Within r²SCAN+rVV10, the band of the torsion of OH bonded to Si (one mode per cell) at the reacting site before the step O-H* + Hf(NEtMe)4 → O-Hf(NEtMe)3* + HNEtMe on amorphous SiO2 with 4.1 OH per nm² (1.5 nm² cell) (remark: not checked against measurements; one small patch, and a learned potential made the glass; less sure, as it couples to atoms that were held) is found to have an IR band intensity per simulation cell (electric field along the surface normal) of 22 km/mol.

The band of the scissor of OH2 bonded to Al (the lower in wavenumber of 2 such; 2 modes per cell) on AlN(0001) surface with 75% of the surface Al sites terminated by OH and 25% by H2O (in-plane cell area of 1.0 nm²) was studied in DFT (PBEsol) (remark: not checked against measurements; the slab has an unscreened polarization field), where its IR band intensity per simulation cell (electric field along the surface normal) equals 21 km/mol.

The band of the Si-N stretch of NH2 bonded to Si (mixed with the bend of CH bonded to two C and Hf; motion of the slab's own bonds; one mode per cell) at the reacting site after the step N-H* + Hf(MeCp)2Me(OMe) → N-Hf(MeCp)2(OMe)* + CH4 on β-Si3N4(0001) functionalized with NH2 at 6.0/nm² and NH at 6.0/nm² (in-plane cell area of 1.5 nm²) was studied in DFT (PBEsol) (remark: not checked against measurements; the product may have lower forms; rough, from few k-points), where its absolute IR intensity A per cell (E ∥ surface, both directions summed) equals 81 km/mol.

The band of the Si-H stretch of SiH bonded to three Si (2 modes per cell) at the reacting site before the step H* + H* → H2(g) (at two bonded surface atoms (Si-H and Si-H)) on H-covered Si(110) (1.3 nm² cell) was studied in rev-vdW-DF2 (remark: not checked against measurements), where its IR band intensity per simulation cell (electric field along the surface normal) equals 19 km/mol.

The band of the torsion of OH bonded to Hf (the lower in wavenumber of 2 such; one mode per cell) at the reacting site after the step O-H* + HfI4 → O-HfI3* + HI on hydroxylated m-HfO2(-111) with 2.3 terminal and 2.3 bridging OH groups per nm² (in-plane cell area of 1.3 nm²) was studied in DFT (PBEsol) (remark: not checked against measurements; the product may have lower forms; less sure, as it couples to atoms that were held; rough, from few k-points), where its absolute IR intensity A per cell (E ∥ surface, both directions summed) equals 180 km/mol.

The band of the S-H stretch of SH bonded to Ge (4 modes per cell) on Ge(100)-(2×1) with 0.5 ML SH and 0.5 ML H (one of each on every dimer, SH all on one side of the row) (in-plane cell area of 1.3 nm²) was studied in DFT (PBEsol) (remark: not checked against measurements), where its IR band intensity per simulation cell (electric field along the surface normal) equals 0.4 km/mol.

The band of the symmetric C-H stretch of CH2 bonded to C and S (one mode per cell) at the reacting site after the step EtSH → SEt* + H* (EtSH dissociates at a bond to H) on bare cobalt (0001) substrate (in-plane cell area of 0.8 nm²) was studied in DFT (PBEsol) (remark: not checked against measurements; the product may have lower forms), where its IR band intensity per simulation cell (electric field along the surface normal) equals 0.4 km/mol.

Within r²SCAN+rVV10, the band of the umbrella of CH3 bonded to C (2 modes per cell) at the reacting site after the step O-H* + Hf(MeCp)2Me(OMe) → O-Hf(MeCp)2(OMe)* + CH4 on hydroxylated α-Al2O3(0001) surface with 15.3 bridging OH groups per nm² (in-plane cell area of 1.4 nm²) (remark: not checked against measurements; the product may have lower forms) is found to have an IR band intensity per simulation cell (electric field along the surface normal) of 0.2 km/mol.